Task: estimate the r²SCAN result for CsCl-type VRu (+4.5% uniaxial strain along [111], other dimensions held).
Answer: mean distance to the nearest neighbour 2.599 Å, shortest distance from Ru to its first shell of neighbours 2.599 Å and longest distance from Ru to its first shell of neighbours 2.703 Å

Task: estimate the r²SCAN result for Mg2V3O8 (P63mc) (on the lattice of Mg2Mo3O8) (remark: doubtful: the cells may differ in a second way, such as a distortion that only some of them made, so their differences needn't come from the stated change).
Answer: mean distance to the nearest neighbour 1.950 Å and mean distance from the V site to its 6 nearest neighbours 1.956 Å